DFT results

orthorhombic AlPd3 (space group #65) was studied in r2SCAN, where its density of states within about 0.2 eV of the Fermi level equals 0.479 states/eV per atom.